Calculations on orthorhombic Pb$_{2}$SO in Pmc2$_{1}$, No. 26 with DFT-LDA (remark: doubtful: it includes the strain energy of another functional's geometry) yield a ΔH$_{mix}$ relative to PbO (Pbcm) and PbS (Pbcm) of 164.8 meV/atom.